Calculations on the reaction Si-O + HF → Si-F + H-O of one molecule with one Si-O bond in non-crystalline SiO2 of normal mass density from a bond-switching simulation (minimum encountered when sampling such bonds) with r2SCAN on r2SCAN+rVV10 geometries (remark: barely checked against measurements; the glass is a bond-switching model; probably about 0.2 eV too low, to judge by coupled cluster on molecules; the attacked bond doesn't fully break) yield a transition-state energy (relative to the free gas and the empty glass) of 0.26 eV.

With PBE0-D3(BJ)//ωB97X-D3(BJ), we obtain for the process POCl(g) + e⁻ → PO(g) + Cl⁺(g) + 2e⁻ (remark: not checked against measurements) a thermochemical threshold energy at 0 K of 16.77 eV.

Calculations on an O atom (bonded to 1 In, 1 Ga and 1 Zn; 2.50 Å from the defect) at interstitial H (charge +1; as a hydroxyl; nearest metals Zn at 2.4 Å, In at 2.5 Å, Zn at 2.8 Å, Zn at 2.9 Å and Ga at 3.2 Å) in amorphous InGaZnO4 of low density (4.75 g/cm³) with r²SCAN (remark: such values missed their lab check; a learned potential made the glass; includes a lasting rearrangement of the glass) yield a quadrupole coupling C_Q of ¹⁷O of 4.58 MHz and a field-gradient asymmetry η of 0.57.

With HSE, we obtain for substitutional niobium on the silicon site in β-Si3N4 in No. 176 (lowest formation energy configuration for each q) (remark: not checked against measurements) a transition level above valence band (0/-1) of 3.92 eV, a pressure coefficient of the transition level's height above the valence band (0/-1) of 9 meV/GPa and a pressure coefficient of the transition level's depth below the conduction band (0/-1) of 5 meV/GPa.

With HISS, we obtain for one extra H2O molecule (intact or dissociated into two OH groups) in amorphous In-Ga-Zn-O (In:Ga:Zn = 1:3:2) (at a site beside a void where it rests at charge 0 as two hydroxyls, with O bonded to Ga at 1.91 Å, Zn at 2.05 Å, and O bonded to Zn at 2.03 Å, Zn at 2.06 Å, In at 2.17 Å, Fermi level at the conduction band minimum, against water vapour) (remark: a learned potential made the glass; not checked against measurements, and a related check on crystals missed; without dispersion; one site in one model; includes a lasting rearrangement of the glass) a formation energy (charge 0) of -1.40 eV.

With ωB97X-D3(BJ), we obtain for the product complex (PC) for the ligand exchange B(CH3)3(g) + AlH3(g) → BH(CH3)2(g) + AlH2(CH3)(g) (2S+1 = 1) a Al-C distance (bond that the reaction forms) of 1.94 Å and a Al-C Mayer bond order (bond that the reaction forms) of 1.12.

With optB88-vdW//rev-vdW-DF2, we obtain for H2 adsorbed on O-precovered Mo(321) with 10.8 O atoms per nm² (periodic surface cell of 1.11 square nanometres) (remark: the same calculation in rev-vdW-DF2 missed its lab check on clean surfaces; it may split as it lands; it binds differently on the clean surface) a change in adsorption energy from the clean surface (positive if weaker) of -0.01 eV.

Calculations on the reaction [TaOCl(OH)3(H2O)]⁻(aq) ⇌ [TaOCl(OH)4]²⁻(aq) + H⁺(aq) with r2SCAN-D4/SMD//B3LYP-D4 with 12 explicit outer waters (remark: the same calculation in ωB97M-V/SMD missed its lab check; the method's mean absolute error on like measurements is 2.6 log units) yield a pKa at 25 °C of 4.8.

Calculations on the reaction Ti(CH3NCH2)(N(CH3)2)Cl2* → Ti(N(CH3)2)Cl2* + CH3NCH2* on Al-terminated Al3Ti(110) with optB88-vdW//rev-vdW-DF2 (remark: the same calculation in rev-vdW-DF2 missed its lab check) yield an activation barrier from the adsorbed reactant of 0.39 eV.

With DFT-LDA, we obtain for Al-substituted TiO2 in the brookite phase (2 Al replacing Ti, 1 O vacancy, 16-f.u. cell) (most stable of the configurations tested, unstressed) (remark: the same calculation in r2SCAN+rVV10 missed its lab check; these methods wrongly put other TiO2 phases below rutile; the brookite cell's phonons weren't tested) an energy relative to the rutile phase of -7.1 meV per formula unit.

With r²SCAN, we obtain for the vacancy-hydrogen pair (v(Sc)–H(i)) in cubic Sc2O3 (lowest formation energy configuration for each q) (remark: the pair may not be bound; not checked against measurements) a relaxation volume (charge -4, Fermi level at the valence band top) of 15.6 Å³, a relaxation volume (charge -4, Fermi level at the conduction band bottom) of 10.3 Å³, a slope of the formation energy with tensile biaxial strain in the (001) plane (charge -4, Fermi level at the valence band top) of -196 meV/%, a slope of the formation energy with tensile strain under uniaxial stress along [110] (charge -4, Fermi level at the valence band top, minimum over orientations) of -101 meV/% and a slope of the formation energy with tensile strain under uniaxial stress along [110] (charge -4, Fermi level at the valence band top, maximum over orientations) of -48 meV/%.

Calculations on Si nitride Si-N bond cleavage by H3PO4 + H3O⁺ (Si(NH2)3-NHSiH3 cluster, water as solvent) (associative route in 1 M pre-associated etchant with 3 extra explicit solvent waters) with ωB97M-V/SMD//B3LYP-D4 (remark: this method missed its lab check; the change with temperature is unreliable; probably overstates the barrier, as another protonated group would leave first; ωB97M-V's Si-N barriers are far below those from measured etch rates) yield a Gibbs energy barrier at 80 °C (largest rise from the reactants or any minimum reached first) of 41.8 kJ/mol, a log10 of the Eyring rate per bond in s⁻¹ (80 °C, 1 mol/L of preassociated etchant) of 6.7, a Gibbs energy barrier at 160 °C (largest rise from the reactants or any minimum reached first) of 41.2 kJ/mol and a log10 of the Eyring rate per bond in s⁻¹ (160 °C, 1 mol/L of preassociated etchant) of 8.0.

With RPBE//r2SCAN+rVV10, we obtain for the reaction 1/2 S2(g) → S(surface) on initially clean Ir(111) after adsorption of 5.2 S atoms per nm² (in-plane supercell area: 0.76 nm2) (remark: r2SCAN+rVV10 missed its lab check) a mean reaction energy (from zero up to this coverage) of -2.44 eV and a mean reaction energy (from 3.9 per nm² up to this coverage) of -2.32 eV.

Calculations on the reaction B-O + HF → B-F + H-O of one molecule with one B-O bond in borosilicate glass with four B to 15 Si (modelled as Si30B8O72) (at one 1.37 Å bond picked for a low transition state, with the attacked B bonded to 3 O, and the leaving O to 1 B and 1 Si at an angle of 125° to the bond) with PBE0-D3(BJ) on r2SCAN+rVV10 geometries (remark: not checked against measurements; the glass is a bond-switching model) yield an energy of the molecule beside the bond before it reacts (relative to the free gas and the empty glass) of -0.39 eV.

With optB88-vdW on rev-vdW-DF2 geometries, we obtain for an ordered monolayer of the phosphonic acid C18H39O3P (R-PO(OH)2 → RPO3H* + ½ H2, R = octadecyl) on bare Au(111) (3.43 molecules per nm², 1 per cell) (remark: not checked against measurements; noisy by about 0.05 eV; without the herringbone reconstruction) a work function of the uncoated surface of 5.46 eV.

With RPBE//rev-vdW-DF2, we obtain for the reaction 2 Ni(CH2CHCH2)Cp(g) + 1/2 Si2Cl6(g) + 7/2 H2(g) → Ni2Si(s) + 2 CpH(g) + 2 CH3CHCH2(g) + 3 HCl(g) (remark: this method missed its lab check, putting depositions too far uphill) an electronic reaction energy of -1.73 eV, a reaction free energy with each gas at 1 bar (200 °C) of -2.56 eV, a reaction free energy with each gas at 1 bar (300 °C) of -2.79 eV and a reaction free energy with each gas at 1 bar (400 °C) of -3.01 eV.

Calculations on the coherent twin boundary on (111) in Si in Fd-3m (repeated every 34 Å) with HSE06 on r2SCAN geometries (remark: not checked against measurements; a shift away from the gap comes only from the repetition) yield a calculated band gap narrowing of -0.013 eV, a valence band edge relative to the perfect crystal's of 0.028 eV and a conduction band edge relative to the perfect crystal's of 0.041 eV.

With r2SCAN+rVV10, we obtain for one Ar atom in amorphous Ta2O5 network (at rest in the lowest-energy site of one cell, centered 3.22 Å from the nearest atom of the pristine glass, shortest contact Ar–O 3.23 Å) (remark: a learned potential made the glass) a harmonic wavenumber of the guest with the glass held still (highest mode) of 90 cm-1, a harmonic wavenumber of the guest with the glass held still (2nd highest mode) of 70 cm-1 and a harmonic wavenumber of the guest with the glass held still (3rd highest mode) of 60 cm-1.

With r2SCAN molecular dynamics, we obtain for one impact of a neutral 15 eV Ar atom on bare W(110) (incident along the normal, aimed at a point 0.1 Å from the middle of the widest gap between the top atoms, on a line that passes 1.57 Å from W at the top and 1.73 Å from W at the top, slab at 0 K) (remark: not checked against measurements; one trajectory, not a mean) a kinetic energy of the reflected Ar of 6.77 eV, a share of its energy that the reflected Ar keeps of 45.1 %, an exit angle of the reflected Ar (from the normal) of 3 degrees and a scattering angle of the reflected Ar (from its incident direction) of 177 degrees.

Calculations on antipolar orthorhombic (Pbca) Hf0.5Zr0.5O2 with Ga on 3.12% of the cation sites and Ta on 3.12% of the cation sites (stress-free, one quasi-random Hf15Zr15GaTaO64 cell) with GGA-PBEsol (remark: not checked against measurements) yield a shortest edge of the pseudocubic cell of 4.997 Å, a middle edge of the pseudocubic cell of 5.050 Å and a longest edge of the pseudocubic cell of 5.218 Å.

With rev-vdW-DF2, we obtain for an adlayer of atomic N on Ru(0001) (1.02 nm² cell) a work function (13.8 per nm²) of 6.92 eV, a mean Bader charge per adsorbate (13.8 per nm²) of -0.66 e, a work function (15.7 per nm²) of 7.42 eV and a mean Bader charge per adsorbate (15.7 per nm²) of -0.62 e.

Calculations on the 14 non-hydroxyl O atoms (those within 4 Å of the defect) at interstitial H (charge +1; as a hydroxyl; nearest metals Zn at 2.5 Å, In at 2.6 Å, Ga at 2.7 Å, In at 2.8 Å and Zn at 2.9 Å) in a-In–Ga–Zn–O with cation ratio In:Ga:Zn = 1:1:4 with r²SCAN (remark: not checked against measurements; a learned potential made the glass; without the cell's charged background, about 0.2 eV higher per unit of positive charge) yield a mean initial-state O 1s binding-energy shift (relative to the same atoms without the defect) of -0.04 eV.

Calculations on tetragonal (P42/nmc) ZrO2:Ca with Ca at a cation-site fraction of 3.12% and compensating V_O at an O-site fraction of 1.56% (coherent with the (001) plane of the polar phase at +1% biaxial strain, in its own most stable orientation, one SQS supercell (Zr31CaO63)) with DFT-LDA (remark: the same calculation in r2SCAN+rVV10 missed its lab check) yield a mean static permittivity (at fixed strain) of 52.4, a static permittivity normal to the film (at fixed strain, with its fourfold axis in the film's plane) of 65.2, a lowest principal static permittivity (at fixed strain) of 20.5, a middle principal static permittivity (at fixed strain) of 63.2 and a highest principal static permittivity (at fixed strain) of 73.5.

With PBEsol + Landauer transport, we obtain for the Σ13 (431)[-111] symmetric tilt grain boundary in CsCl-type IrAl (remark: the same calculation in r2SCAN missed its lab check on pure metals' clean boundaries; may not be converged) a specific resistance of 9.02 fΩ m², a mean electron reflection probability of 74.7 % and a Landauer conductance per area of 0.08279 ×10¹⁵ S/m².

Calculations on the reaction Hf* + PMe3(g) → Hf(PMe3)* at a top Hf atom (originally bonded to 5 F and 1 O) on a-HfO2 with 6.7 F/nm² (in-plane supercell area: 1.19 nm2) with ωB97M-V//r2SCAN+rVV10 (remark: not checked against measurements; a state may be metastable; one patch of a glass that a learned potential made; the surface is metastable, as it has a lower form) yield a reaction energy of the ligand's uptake of -1.37 eV.

Calculations on orthorhombic ZnRhLa in No. 62 (crystal structure from r2SCAN, cell edges b, a, c in order of increasing length) with r²SCAN yield a ballistic conductance per area (across the (111) plane) of 0.369 ×10¹⁵ S/m².

Calculations on gaseous ReCl5⁻ (quartet, anion of: rhenium pentachloride) with ωB97X-D3(BJ) yield a zero-point energy of 0.163 eV, a lowest harmonic wavenumber of 59 cm-1 and a highest harmonic wavenumber of 404 cm-1.

With r2SCAN-D4//ωB97X-D3(BJ), we obtain for the reactant complex of the gas-phase reaction Si(CH3)3(NHSi(CH3)3) + HOSiH2OSiH2OH → Si(CH3)3(OSiH2OSiH2OH) + Si(CH3)3(NH2) (singlet; second reactant: a molecular model of a pair of neighbouring silanols; surface modeled: silica) (remark: not checked against measurements) an enthalpy at 298 K relative to the separated reactants of -48.5 kJ/mol.

With r²SCAN, we obtain for w-GaN with 6.25% Ge and 2.08% compensating vacancies on the cation sublattice (σ = 0, Ga44Ge3N48 SQS (one configuration), lowest path found for P reversal of 48 f.u., no constraint on the path) (remark: not checked against measurements) a switching barrier of 95.8 meV per formula unit.

Calculations on CoF(CO)2⁺ formation via neutral loss of CO from CoF(CO)3⁺ in the gas phase with ωB97M-V//ωB97X-D3(BJ) (remark: not checked against measurements; far from the other functionals; a ground state's spin is unsure) yield a dissociation energy at 0 K of 1.08 eV.

Calculations on the nitrogen-nitrogen pair (N(i)–N(i)) in wurtzite GaN (charge +1, spin 1/2, about C1 symmetry, nucleus: Ga with 4 N at 1.91 to 1.95 Å, 2.73 Å from the atom with the most spin) with HSE (remark: the isotropic part lacks core polarization) yield an isotropic ⁶⁹Ga hyperfine coupling a of 72.6 MHz and an axial ⁶⁹Ga hyperfine coupling b (A∥ = a + 2b) of 6.62 MHz.

Calculations on an In atom (with a share of the trapped electrons; neighbours O at 2.15, 2.19, 2.23 and 2.34 Å; nearest metal Zn at 2.61 Å; 3.88 Å from the defect) at interstitial H (charge -1; as a hydroxyl; nearest metals Zn at 2.3 Å, Zn at 2.6 Å, Zn at 2.6 Å, In at 2.7 Å and Ga at 3.0 Å) in a-In–Ga–Zn–O with cation ratio In:Ga:Zn = 5:1:3 with r²SCAN (remark: not checked against measurements; a learned potential made the glass; it may ionize in a larger cell; metals trap two of the electrons, and in HSE06 such forms are almost never as stable as charge +1; without the cell's charged background, about 0.2 eV higher per unit of positive charge; with the core hole its sign may differ) yield an initial-state In 1s binding-energy shift (relative to its element's mean in the defect-free film) of 0.45 eV and an initial-state In 1s binding-energy shift (relative to the same atom without the defect) of 0.46 eV.